At the HSE06-D3(BJ)//r2SCAN+rVV10 level, the reaction H(g) + SiH2Cl* → SiH2* + HCl(g) (abstraction by a radical) at a surface C atom on otherwise hydrogen-covered (000-1) face of 4H-SiC (H* on a neighboring C, 0.98 nm² periodic cell) (remark: r2SCAN+rVV10 missed its lab check on barriers) shows an activation barrier (from the adsorbed state) of 0.62 eV, a transition-state energy (relative to the separated reactants) of 0.58 eV, a reverse barrier (from the adsorbed products) of 0.49 eV and an overall barrier (largest rise from any state to a later one, desorption included) of 0.62 eV.
According to optB88-vdW//r2SCAN+rVV10, the reaction O-H* + HfCp2Cl2 → O-Hf(C5H5)Cl2* + CpH (HfCp2Cl2 = dichlorobis(cyclopentadienyl)hafnium) on amorphous SiO2 with 4.1 OH per nm² (1.45 nm² cell) (remark: r2SCAN+rVV10 missed its lab check on barriers; a higher saddle may lie on the way; one patch of a glass that a learned potential made; the adsorbed and transition states count from slightly different forms of the surface; the slab has a lower form) has an activation barrier (from the adsorbed state) of 1.47 eV.
At the HSE06-D3(BJ)//r2SCAN+rVV10 level, the reaction SiH4(g) → SiH3* + H* (dissociative adsorption) at the two atoms of one dimer (bare Si and bare Si) on clean Si(001)-2×1, strained by −3.0% in its plane (2.22 nm² cell) (remark: r2SCAN+rVV10 missed its lab check on barriers) shows an activation barrier (from the adsorbed state) of 0.34 eV, a transition-state energy (relative to the separated reactants) of -0.19 eV and a reverse barrier of 2.10 eV.
At the rev-vdW-DF2//r2SCAN+rVV10 level, the reaction SnCl4(g) + H* → SnCl3* + HCl(g) (exchange with a surface group; the two bonds swap partners) at a surface Ge atom next to Si on Si(001)-(2×1)-H surface (cell cross-section 2.36 nm² parallel to the surface) (remark: not checked against measurements; a lower path may exist) shows an activation barrier (from the adsorbed state) of 1.11 eV, a transition-state energy (relative to the separated reactants) of 0.75 eV, a reverse barrier (from the adsorbed products) of 1.62 eV and an overall barrier (largest rise from any state to a later one, desorption included) of 1.11 eV.
According to r2SCAN+rVV10, the reaction [C5H7O2]* + Hf(OtBu)4 → OtBu* + [C5H7O2]Hf(OtBu)3* (Hf(OtBu)4 = tetrakis(tert-butoxo)hafnium) at a full inhibitor layer of acetylacetone (enol) (bound by Hacac + OH* → C5H7O2* + H2O; 3.3 per nm²), less one molecule per cell, on amorphous HfO2 with 6.7 OH per nm² (1.19 nm² cell) (remark: not checked against measurements; an unconfirmed saddle; crowded by its periodic images; one patch of a glass that a learned potential made) has an activation barrier (from the adsorbed state) of 1.86 eV.
According to RPBE//r2SCAN+rVV10, the reaction GeH4(g) → GeH3* + H* (dissociative adsorption) at two bonded surface atoms (bare Ge and bare Ge) on otherwise H-covered Ge(110) (1.36 nm² cell) (remark: r2SCAN+rVV10 missed its lab check on barriers) has an activation barrier (from the adsorbed state) of 0.87 eV, a transition-state energy (relative to the separated reactants) of 1.04 eV, a reverse barrier of 1.94 eV and an overall barrier (largest rise from any state to a later one) of 1.04 eV.
According to r2SCAN+rVV10, the reaction SiH3CH3(g) → SiH2CH3* + H* (dissociative adsorption; SiH2CH3 goes to the Sn atom and H to the Ge atom) at neighbouring atoms of two dimers in one row (bare Ge and bare Sn) on clean Ge(001)-2x1 (cell cross-section 2.56 nm² parallel to the surface) (remark: this method missed its lab check on barriers) has an activation barrier (from the adsorbed state) of 0.78 eV, a transition-state energy (relative to the separated reactants) of 0.28 eV, a reverse barrier of 1.34 eV and an overall barrier (largest rise from any state to a later one) of 0.78 eV.
At the rev-vdW-DF2//r2SCAN+rVV10 level, the reaction Mo(C6H6)2 → C12H11Mo* + H* (by C-H scission, on the surface's metal atoms) at a full inhibitor layer of bis(dimethylamino)dimethylsilane (bound by SiMe2(NMe2)2 → SiC4H12N* + C2H6N*; 1.1 per nm²) on bare TiN(100) (1.78 nm² cell) (remark: not checked against measurements; from a constrained structure, not a true saddle; its electronic state is in doubt) shows an activation barrier (from the adsorbed state) of 2.07 eV.
According to r2SCAN+rVV10, the reaction Ga(CH3)3(g) → Ga(CH3)2* + CH3* (dissociative adsorption; Ga(CH3)2 goes to the As atom and CH3 to the Ga atom) at two bonded surface atoms (bare Ga and bare As) on clean (110) surface of Al0.5Ga0.5As (cell cross-section 1.36 nm² parallel to the surface) (remark: this method missed its lab check on barriers; a lower path may exist; no saddle was found; one random arrangement of the alloy) has an activation barrier (from the start of the path) of 0.00 eV.
According to rev-vdW-DF2//r2SCAN+rVV10, the reaction H2(g) → H* + H* (dissociative adsorption; H goes to the In adatom and H to the In rest atom) at an adatom and the nearest rest atom (bare In and bare In) on 2×2 In adatom structure of clean InN(0001) (cell cross-section 1.30 nm² parallel to the surface) (remark: r2SCAN+rVV10 missed its lab check on barriers; the path was followed in a higher electronic state) has an activation barrier (from the adsorbed state) of 0.60 eV, a reverse barrier of 1.03 eV and an overall barrier (largest rise from any state to a later one) of 0.60 eV.
At the ωB97M-V//r2SCAN+rVV10 level, the reaction Hf(OtBu)4 → Hf(OtBu)3* + OtBu* (Hf(OtBu)4 = tetrakis(tert-butoxo)hafnium) on amorphous Al2O3 with 7.2 OH per nm² (2.22 nm² cell) (remark: r2SCAN+rVV10 missed its lab check on barriers; includes a surface proton's move; one patch of a glass that a learned potential made; the saddle may be that of another motion; the slab has a lower form) shows an activation barrier (from the adsorbed state) of 0.99 eV.
At the rev-vdW-DF2//r2SCAN+rVV10 level, the reaction Ga(CH3)3(g) → Ga(CH3)2* + CH3* (dissociative adsorption; Ga(CH3)2 goes to the N rest atom and CH3 to the Ga adatom) at an adatom and the nearest rest atom (bare Ga and bare N) on 2×2 Ga adatom structure of clean GaN(000-1) (cell cross-section 1.05 nm² parallel to the surface) (remark: r2SCAN+rVV10 missed its lab check on barriers) shows an activation barrier (from the adsorbed state) of 0.02 eV, a transition-state energy (relative to the separated reactants) of -1.76 eV and a reverse barrier of 1.36 eV.
At the r2SCAN+rVV10 level, the etch step *ZrCl + *O + HCl(g) → *ZrCl-Cl + *O-H (HCl splitting its H-Cl bond; once the site has reacted with 1 HCl) on bare m-ZrO2(-111) surface (simulation cell with a 1.33 nm² cross-section parallel to the surface) (remark: not checked against measurements; a barrierless path may exist; a higher saddle may lie on the way; no saddle was found) shows an activation barrier (from the start of the path) of 0.29 eV.
According to r2SCAN+rVV10, the reaction MoO2Cl2 → MoOCl2* + O* on clean (100)-oriented TiC surface (cell footprint 1.21 nm²) (remark: this method missed its lab check on barriers; a higher saddle may lie on the way) has an activation barrier (from the adsorbed state) of 1.86 eV and a transition-state energy (relative to the separated reactants) of -1.76 eV.
According to HSE06-D3(BJ)//r2SCAN+rVV10, the reaction Mo(CO)6 → Mo(CO)5* + CO on a-InGaZnO4 with an OH site density of 6.9 sites/nm² (cell footprint 1.16 nm²) (remark: r2SCAN+rVV10 missed its lab check on barriers; one patch of a glass that a learned potential made; the slab has a lower form) has an activation barrier (from the adsorbed state) of 1.17 eV and a transition-state energy (relative to the separated reactants) of 0.33 eV.
According to HSE06-D3(BJ)//r2SCAN+rVV10, the etch step Cl2(g) → Cl (on 1 Mg) + Cl (on 1 O) (Cl2 breaking its Cl-Cl bond) on uncovered MgO (100) crystal face (computational cell spanning 1.41 nm² in the surface plane) (remark: not checked against measurements; a lower path may exist) has an activation barrier (from the adsorbed state) of 0.92 eV, a transition-state energy (relative to the separated reactants) of 0.28 eV and a reverse barrier of 0.40 eV.